Calculated properties

Formula; Space group; Case; Functional; ΔEf [eV atom⁻¹]
Li2Ba2MoO6; C2/m; no spin; r²SCAN; -2.58